DFT results

Q: What does PBEsol on HSE06 geometries give for the Au<sub>Si</sub>–C<sub>i</sub> pair in c-Si (charge 0, spin 3/2, about Cs symmetry, nucleus: Si with 4 Si at 2.32 to 2.36 Å, 3.39 Å from the atom with the most spin, mean of 2 alike) (remark: a state with opposed spins is lower; the ground state is unsure; not a gapped ground state in this method)?
A: The Voronoi spin population of the atom is 0.073 electrons.